DFT results

Q: What does LC-ωPBE-D3(BJ)/SMD//B3LYP-D4 give for the aqueous-phase germanium–silicon bond oxidation of GeH$_{2}$(SiH$_{3}$)-SiH$_{3}$ (a model cluster for SiGe) with H$_{2}$O$_{2}$ as the oxidizing agent and H$_{3}$O⁺ present (3 further explicit waters, etchant at 1 mol/L, its parts already together, one-step oxidation) (remark: this method missed its lab check; the change with temperature is unreliable; ωB97M-V's barriers for Ge and SiGe are far above those from measured etch rates)?
A: The log10 of the Eyring rate constant per bond (s⁻¹) at 80 °C and 1 M preassociated etchant is -13.1.

Q: What does LC-ωPBE-D3(BJ)/SMD//B3LYP-D4 give for the aqueous cleavage of the Si-N bond of Si(OH)3-NH2 (a cluster model of silicon nitride) by acid hydrolysis with H3O⁺ (6 further explicit waters, etchant at 1 mol/L, associative path) (remark: this method missed its lab check; the change with temperature is unreliable; ωB97M-V's Si-N barriers are far below those from measured etch rates)?
A: The log₁₀(k$_{TST}$/s⁻¹) per bond (80 °C, [etchant] = 1 M) is 8.3 and the log₁₀(k$_{TST}$/s⁻¹) per bond (160 °C, [etchant] = 1 M) is 7.8.